Calculations on BaSrHfTiO6 in F-43m, #216 with DFT-PBE (remark: doubtful: the cell and its end members may not have kept one structure) yield a BaSrTi2O6–BaSrHf2O6 mixing energy (I4mm endmembers as reference) of 4.987 meV per atom.